compound & system & method & remark & energy of the transition state relative to the neutral passivated site alone and HF in the gas [eV] \\
\hline
a Ga dangling bond (backed by three N) near the interface of SiO2 on the polar faces of GaN & 0.7 Å into the GaN from interface 1, the Ga face, (0001), of GaN against SiO2, total charge 0, reaction: among the atoms of Ga-H + HF, a step that breaks Ga-O and F-H and forms Ga-F and H-H & RPBE & one path at one site in one model; a more direct path may be much lower; the H2 is bound to the site; an end point may not be fully relaxed; the top is that of the reactants' approach, before the bond breaks; more than one step, with one saddle converged; not checked against measurements & 0.61 \\